When YTi₂Ir₂ (No. 69) is calculated with PBEsol, the V/N is 19 A^3/atom.
We ran PET-OMat-S (machine-learned potential) on LiGeNO (R3m) (remark: without LO-TO splitting) and found that its ω_max(Γ) is 755 cm-1.
We ran rVV10 on YSc₃Al₂N₆ (No. 10) and found that its hole effective mass (harmonic mean over directions) is 0.326 m_e.
We ran HSE06 on ordered ZrS₀.₅Se₁.₅ (No. 164) and found that its m_e* is 0.49 m_e.
We ran AM05 on Cs₂TiSe₃ (No. 63) and found that its calculated lowest direct band-gap energy E_dir is 0.910 eV.
When NiAgCu₃Al₂ (No. 8) is calculated with r2SCAN, the E_f is -0.2 eV atom⁻¹.
When RbMgH₂F (No. 123) (uniaxial ε_[110] = +2.25%, ε_⊥ = 0) is calculated with PBEsol+D4, the elastic strain energy is 1.857 meV/atom and the stress along the uniaxial loading direction (positive for tension) is 1.933 GPa.
We ran HSE06 on 2H-BaNiO₃ (No. 194) ([0001] axis strained uniaxially by -2%) and found that its calculated lowest direct band-gap energy E_dir is 3.320 eV, its elastic strain energy is 4.689 meV/atom and its stress along the uniaxial loading direction (positive for tension) is -5.755 GPa.